Computed values

compound, space group, system, functional, remark, result
"Si0.5Ge0.5(100), with OH on each dimer's Si and H on its Ge, on alternate sides of the row", -, "etch step (*Ge)2(*GeH)Si(OH) + H2O(g) + H2O(g) → (*Ge)(*GeH)Si(OH)2 + *GeH + H2O(g) (H2O breaking the Si-Ge back bond, with a second H2O as the proton's relay), at the Si that starts bonded to O at 1.66, Ge at 2.39, Ge at 2.39 and Ge at 2.46 Å, whose 2.39 Å bond breaks, 1.22 nm² cell", RPBE//r2SCAN+rVV10, r2SCAN+rVV10 missed its lab check on barriers; one random arrangement of the alloy, activation barrier relative to the adsorbed reactants 1.84 eV; transition-state energy minus the sum of the isolated reactant energies 1.27 eV; reverse activation energy relative to the adsorbed products 1.11 eV
gas-phase adduct of Ga(C2H5)(OH)2 with H2O preceding protonolysis to Ga(OH)3 and C2H6, -, singlet, r2SCAN-D4//ωB97X-D3(BJ), not checked against measurements, relative enthalpy ΔH at 298 K (isolated reactants taken as zero) -60.8 kJ/mol
cleavage of the Hf–O bond by H3PO4 in water for the Hf(OH)3-OHf(OH)3 cluster model of HfO2, -, "4 further explicit waters, etchant at 1 mol/L, a path on which the metal first binds the new group", PBE0-D3(BJ)/SMD//B3LYP-D4, "this method missed its lab check; the change with temperature is unreliable; the metal has fewer neighbors than in many solids, so may react far more easily than its film; the metal may hold too few waters; ωB97M-V's barriers on metals are below measured ones; forms with a further bridge, which can be much lower, were left out", log10(k_Eyring/s⁻¹) per bond at 80 °C with 1 mol/L etchant 6.0; log10(k_Eyring/s⁻¹) per bond at 160 °C with 1 mol/L etchant 7.3
α-cristobalite SiO2(101) with 4.9 single silanols per nm², -, "band of the O-H stretch of weakly hydrogen-bonded OH bonded to Mg and Si (one mode per cell) at the reacting site after the step Mg-O-H* + HfCl4 → Mg-O-HfCl3* + HCl (earlier: MgCp2 binds at O-H and loses Cp as CpH, then H2O replaces the grafted group's Cp with OH, releasing CpH), 1.6 nm² cell", rev-vdW-DF2, such values missed their lab check in r2SCAN+rVV10; the product may have lower forms, harmonic vibrational wavenumber ν̃ 3427 cm⁻¹
4H-SiC slab with SiO2-covered polar surfaces, -, C atom (bonded to 1 H at 1.10 Å and 3 Si at 1.86 to 1.87 Å; bonded to the added H; 1.0 Å into the 4H-SiC from the interface at the Si face (0001) of 4H-SiC) at a Si vacancy with added 3 H (charge 0; spin moment 1 μB; 3.1 Å into the 4H-SiC from the interface at the Si face (0001) of 4H-SiC) in a stack, PBEsol ΔSCF on HSE06 geometries, atoms' shifts narrowly missed their lab check; one small model of the interface, initial-state contribution to the C 1s core-level shift relative to the same atom without the defect -0.25 eV; final-state (screening) contribution to the C 1s binding energy shift relative to the same atom in the defect-free structure 0.31 eV
TiN, Fm-3m, Os on Ti's site, optB86b-vdW on r2SCAN geometries, not checked against measurements, dissolution energy of Os with elemental bulk Os and Ti as reference states 5.83 eV
3C-SiC, "F-43m, #216", "Pb at the C position (PbC), charge +3, 3 unpaired electrons, no free-carrier scattering", PBEsol (partly with r2SCAN force constants) + T-matrix and Boltzmann transport, "the same calculation in r2SCAN missed its lab check on dopants that give free carriers; the defect's scattering is probably a little low; leaves out scattering by the defect's spin or reorientation; rough, as it's largely extrapolated to long waves; from a small supercell, whose images affect the defect strongly", phononic thermal conductivity at 300 K with 1 × 10²¹ defects per cubic centimetre 31.8 W/(m K)
Si2N2O, Cmc21, "Al on Si's site next to interstitial H, in its lowest form at each charge", HSE, the supercell may bias an open shell's anisotropy; a charge isn't stable at this strain; not checked against measurements, "formation enthalpy change of the defect in charge state +1 with +2% equibiaxial strain in the (001) plane, Fermi energy at the valence-band edge -159 meV"
gas-phase DEA channel (AlI3)2 + e⁻ → AlI3⁻ + AlI3, -, -, CCSD(T)//ωB97X-D3(BJ), not checked against measurements, 0 K thermochemical threshold energy -0.77 eV
alpha-Ga2O3, -, K at the Ga position (KGa), r²SCAN, this charge state isn't settled, "Q_Bader(K), q = +3 0.81 e; Q_Bader(K), q = +2 0.79 e; Q_Bader(K), q = -2 0.77 e"
amorphous Ga-Zn oxide (Ga:Zn = 1:1), -, "O atom (bonded to 2 Ga and 1 Zn; 3.13 Å from the defect) at interstitial H (charge -1; as a hydroxyl; nearest metals Ga at 2.5 Å, Zn at 2.6 Å, Zn at 2.8 Å, Zn at 2.8 Å and Ga at 3.1 Å)", LAK on r2SCAN geometries, such values missed their lab check; a learned potential made the glass; metals trap two of the electrons; includes a lasting rearrangement of the glass, nuclear quadrupole coupling constant C_Q of ¹⁷O 4.89 MHz
a bilayer of HfSSe (Se-Hf-S from the bottom) on GaSe in AbbA CaB stacking, -, "sites lettered from the bottom, anions in capitals, strained to a common lattice", r2SCAN+rVV10, not checked against measurements, calculated band gap 0.96 eV
"Y/V co-substituted Pca2₁ HfO2 (Y on 3.12% of cation sites, V on 3.12% of cation sites)", -, "stress-free, one quasi-random Hf30YVO64 cell, uniform polarization reversal through the tetragonal structure", HSE06 on r2SCAN+rVV10 geometries, the tetragonal structure is distorted, calculated band gap (at the transition state) 3.62 eV
OSG network (SiCOH) of composition Si22C22O33H66 with as many CH3 groups as silicon atoms, -, "reaction Si-CH3 + HBr → Si-Br + CH4 of one molecule with one Si-CH3 bond, lowest found in a search over such bonds", r2SCAN on r2SCAN+rVV10 geometries, the same calculation in r2SCAN+rVV10 missed its lab check on reaction energies; the glass is a bond-switching model, "final-state energy relative to the free reactant molecule and pristine glass (by-product in the gas phase, negative if exoergic) -1.17 eV"
perovskite cell of 8 BaTiO3 units with co-substitution of 2 Ba by Y and 2 Ti by Al, -, "one quasi-random cell, stress-free", DFT-LDA, not checked against measurements, E_form from 0.75 perovskite-type BaTiO3 and 0.25 perovskite-type YAlO3 310.2 meV per formula unit
N2H4(ads) → NH2NH(ads) + H(ads) on Ir(111) at a Cl precoverage of 7.8 nm⁻², -, 1.03 nm² cell, RPBE//rev-vdW-DF2, "the barrier may be too high, as the path starts above the reactants' lowest state; the layer rearranges into a higher form than its reference, and a lower one may exist; the search may have missed a lower arrangement of the layer; any barrier to entering the layer is left out", TS energy vs. gas-phase reactant 0.81 eV
amorphous In-Ga-Zn oxide (In:Ga:Zn = 5:1:6), -, "10 O atoms (those within 4 Å of the defect) at interstitial H (charge -1; as H on metal; nearest metals Zn at 1.6 Å, In at 2.6 Å, Zn at 2.7 Å, Ga at 3.1 Å and Zn at 3.1 Å)", r²SCAN, "not checked against measurements; a learned potential made the glass; usually not the lowest form at this charge; includes a lasting rearrangement of the glass; without the cell's charged background, about 0.2 eV higher per unit of positive charge", mean initial-state chemical shift in O 1s binding energy with respect to the same sites in the defect-free host 0.09 eV
the reaction CF2C(O)CHC(CF)O* → CC(O)CHC(CF2)O* + F* on Al/Cu-terminated θ-CuAl2(101), -, -, optB88-vdW//rev-vdW-DF2, the same calculation in rev-vdW-DF2 missed its lab check, forward activation barrier from the adsorbed reactant 0.12 eV
amorphous Al2O3/amorphous In3GaZn2O8 heterostructure, -, O atom (bonded to 3 Al at 1.73 to 2.07 Å; 4.2 Å into the amorphous Al2O3 from the interface) in a stack, PBEsol ΔSCF on HSE06 geometries, atoms' shifts narrowly missed their lab check; one small model of the interface, "O 1s XPS peak shift towards higher binding energy from the average position inside the amorphous Al2O3 -0.51 eV; ΔEB(O 1s, initial state) relative to the amorphous Al2O3 interior mean -0.36 eV; ΔBE(O 1s) from final-state screening (vs. a-Al2O3 interior average) -0.15 eV"
gas-phase dissociative electron attachment e⁻ + MgCp(iPr) → MgCp + iPr⁻, -, -, B2GP-PLYP-D3(BJ)//ωB97X-D3(BJ), not checked against measurements, 0 K thermochemical threshold energy 2.51 eV
gaseous AsO2I, -, name: iododioxoarsenic, binary-encounter-Bethe (BEB) theory on G0W0 levels//ωB97X-D3(BJ), not checked against measurements, "rate coefficient for ionization by electron impact (Maxwell–Boltzmann distribution, k_BT_e = 2 eV) 2.1e-16 m³/s; rate coefficient for ionization by electron impact (Maxwell–Boltzmann distribution, k_BT_e = 3 eV) 2e-15 m³/s; rate coefficient for ionization by electron impact (Maxwell–Boltzmann distribution, k_BT_e = 5 eV) 1.4e-14 m³/s; rate coefficient for ionization by electron impact (Maxwell–Boltzmann distribution, k_BT_e = 10 eV) 7.5e-14 m³/s"
Ag at the Σ11 (113)[1-10] symmetric tilt grain boundary in bcc Mo, -, one solute atom per 0.99 nm², GGA-PBEsol, only its sign in r2SCAN was checked against measurements, "Rice-Wang change in work of separation per solute atom, solute left in its as-cleaved position (negative if embrittling) -0.80 eV"
an In vacancy near the interface of pseudomorphic In0.5Ga0.5As on InP(001), -, "3.7 Å into the InP from interface 1, at a site bonded to 4 P", HSE, one site in one model; the defect moves or rebonds away from this site, "spin-only total magnetic moment of the supercell, charge state 0 1 μ_B; shortest P–P internuclear distance across the vacancy with defect charge q = 0 2.26 angstrom; largest local magnetic moment by Hirshfeld analysis, on In, charge state 0 0.22 μ_B"
CH3CCHCCH3* on Al-terminated Ni2Al3(10-11), -, -, RPBE//rev-vdW-DF2, the same calculation in rev-vdW-DF2 missed its lab check, formation energy w.r.t. CH4(g) + H2(g) 5.23 eV